Simulation summary

- Si2N2O, recoiling N atom, sinoite structure, c < b < a, PKA bonded to 3 Si, 200-atom supercell, 0 K, recoil along [0.24 -0.08 -1], 35° from the direction to a bonded neighbor, impact parameter 1.0 Å with the Si atom 1.4 Å ahead, single trajectory, PKA energy 20.6 eV: r2SCAN molecular dynamics kinetic energy of the struck atom (at 292.48 fs) 0.02 eV